## Al2GaAs3 (aluminum gallium arsenide) [I-4m2], (100)-oriented surface, slab thickness = 4.0 Å
TPSS results
CBM depth below vacuum: 3.65 eV

## ordered In0.75Ga0.25Se0.75S0.25 [P3m1], Si on the Ga site, 1/4 substitution
PBE+D3(BJ) results
unit-cell parameter a: 3.939 Å
c: 16.24 Å
average of the 4 shortest interatomic distances from the doping site: 2.448 Å
ΔV_atom/V_atom: 0.131 %